ordered In0.25Al0.75P0.75Sb0.25 (space group R3m) was studied in DFT (r2SCAN), where its hole effective mass (harmonic mean over directions) equals 0.281 m_0.

Within PET-OMat-S+D3(BJ) (machine-learned potential), ordered Al0.75Ga0.25Te0.5Se0.25S0.25 (space group Cm) is found to have a heat of formation of -0.50 eV atom⁻¹.